Calculated properties

compound  space group  system  method  remark  result
CrAl  Pm$\bar{3}$m  -  rSCAN  not the ground state  density of states within about 0.2 eV of the Fermi energy 0.324 states/eV per atom; Fermi-surface average of v$_{F}$ 4.291 10⁵ m/s; spin polarization P close to the Fermi level -57.20 %; max. atomic spin moment m$_{s}$ 2.608 Bohr magnetons
RuTiAl  I4mm  +6.75% shear strain between [110] and [001]  LDA (VWN)  -  density of states within about 0.2 eV of the Fermi energy 1.331 states/eV per atom; Fermi-surface average of v$_{F}$ 1.682 10⁵ m/s; max. atomic spin moment m$_{s}$ 0.000 Bohr magnetons
Cu$_{2}$SiSe$_{3}$  Imm2  -  r2SCAN+D3(BJ)  -  density of states within about 0.2 eV of the Fermi energy 0.075 states/eV per atom
Ru$_{4}$NiPdAl$_{4}$  Amm2  -1.5% uniaxial strain along [001]  GGA-PBEsol  -  density of states within about 0.2 eV of the Fermi energy 1.076 states/eV per atom; E$_{strained}$ − E$_{unstrained}$ 1.171 meV/atom; axial stress under uniaxial loading (tensile positive) -1.985 GPa